Simulation summary

Calculations on a (001)-oriented surface of CaRu4Ge6 (space group I-42m, No. 121) (9.1 Å thick film) with PBEsol (remark: doubtful) yield a work function of 4.78 eV.
With PBEsol, we obtain for a (010)-oriented surface of Au3Sn2Bi (space group P2_1/m, No. 11) (6.3 Å thick film) a surface energy of 0.69 J/m².
Calculations on Au12Cu3Zn (space group P4/mmm, No. 123) with HSE06 yield an energy of formation of -0.08 eV per atom.
With PBEsol, we obtain for MgPbGeSnSe4 (space group Imma, No. 74) a volume of 24.4 Å³ per atom.